Simulation summary

r2SCAN predicts that an O atom (bonded to 1 In, 1 Ga and 2 Zn; 2.64 Å from the defect) at an O vacancy with one H 3.6 Å away (charge -1; as H on metal; the missing O was bonded to 3 In; the metals nearest to the vacant site are Ga at 1.7 Å, In at 1.7 Å, In at 2.3 Å, In at 3.1 Å and In at 3.1 Å) in a-In–Ga–Zn–O with cation ratio In:Ga:Zn = 3:1:1 (remark: such values missed their lab check; a learned potential made the glass; it may ionize in a larger cell; metals trap two of the electrons, and in HSE06 such forms are almost never as stable as charge +1) has a quadrupole coupling C_Q of ¹⁷O of 2.66 MHz and a field-gradient asymmetry η of 0.30.